gaseous Bi(NEtMe)3 by PBE0-D3(BJ) => coordination bond length Bi-N, central atom to ligand 2.135 Å, IAO charge on the central Bi 1.09 e, Q_Bader of the central Bi 1.46 e
gaseous Bi(NMe2), name: (dimethylamido)bismuth by ωB97X-D3(BJ) (remark: a ground state's spin is unsure) => internuclear separation R(Bi–N) 2.106 Å